Simulation summary

According to PET-OMat-S (machine-learned potential), zinc tin antimonide (ZnSnSb₂) in I4̄2d, No. 122 (uniaxial strain ε = +1.5% along [100]) has a volume per atom of 33.0 Å^3/atom.

According to CHGNet 0.3.0 (machine-learned potential), Al₅CoNiTi₄ in Pm, No. 6 (-3% equibiaxial strain in (010)) has a volume per atom of 15.5 Å^3/atom.

According to r2SCAN, Sc2S3 in Fddd (+2.4% biaxial strain in the (001) plane) has a volume per atom of 22.1 Å^3/atom.

According to PBEsol, Ge₅Si₅Sn₄ in R3m, No. 160 (-1% equibiaxial strain in (0001)) has a volume per atom of 24.6 Å^3/atom.

At the HSE06+D3 level, Hf2Te3SeCl4 in Cm shows a volume per atom of 28.1 Å^3/atom.

According to PBEsol, AsCu₃Te₄ in Pmn2₁, No. 31 has a volume per atom of 25.8 Å^3/atom.

According to TM, potassium cyanide (KCN) in R3m, No. 160 (pressure: 5 GPa) has a volume per atom of 15.9 Å^3/atom.

At the PET-OMat-S (machine-learned potential) level, Ga5N2Sb3 in R3m shows a volume per atom of 22.0 Å^3/atom.